Simulation summary

1. (1 1 1)-oriented NiCu2 surface [Fm-3m], 15.9 Å film: vdW-DF-cx work function 5.17 eV
2. (1 0 1)-oriented cupric oxide surface [P42/mmc], 7.6 Å film: BLYP work function 5.32 eV; vs experiment: CuO (tenorite, C2/c): work function = 5.3 eV
3. titanium oxybromide [Pmmn], freestanding sheet, 1 layer: rev-vdW-DF2 work function 5.04 eV
4. carbon, substitutional N atom in a sheet, 1 in 32: RPBE work function 3.56 eV
5. (1 0 0)-oriented BiCuSeO surface [P4/nmm], 5.8 Å film: HSE (remark: doubtful: the step to a band edge, which was taken from another method's bands, may not hold here) work function 4.14 eV
6. Hf3S5Se, As substituting for S (site 1 of 2) in a sheet, 20% As: r²SCAN (remark: doubtful) work function 6.42 eV
7. Al [Fm-3m], (001) surface, 6.0 Å film: GGA-PBEsol work function 4.48 eV; vs experiment: work function = 4.41 eV (fcc, (001) face)
8. (1 0 0)-oriented TiNbO4 surface [I-4m2], 5.9 Å film: DFT-LDA work function 3.81 eV
9. (1 0 1)-oriented tetragonal Zr2Fe surface, 10.4 Å film: GGA-PBEsol work function 3.81 eV
10. (1 0 0)-oriented SnSiO4 surface [C2], 9.9 Å film: GGA-PBE work function 6.93 eV
11. GeSb2Se2Te2 [R3m], freestanding sheet, 2 layers: MS2 (remark: doubtful) work function 4.05 eV
12. (0 1 0)-oriented Zr4CN3 surface [C2/m], 6.4 Å film: r²SCAN work function 3.64 eV